Calculated properties

We ran WC on LiCuHPS4 in P1 (remark: doubtful: it includes the strain energy of another functional's geometry) and found that its E_mix (ref. Cu2HPS4 and Li2HPS4, both P1) is 0.328 meV/atom.